Simulation summary

formula & symmetry & method & result \\
\hline
FeNi$_{6}$O$_{7}$ & C2, #5 & r²SCAN+U & D$_{calc}$ 6.61 g/cm³; formation energy with respect to competing phases 34 meV/atom \\
S$_{6}$Si$_{2}$Zr & P2$_{1}$/c, #14 & r²SCAN+rVV10 & D$_{calc}$ 2.71 g/cm³; formation energy with respect to competing phases 13 meV/atom; cohesive energy 4.87 eV atom⁻¹ \\